First-principles data

[r2SCAN meta-GGA] Li4FeSbTe2O12 (P1): magnetic moment = 0.00 μB per atom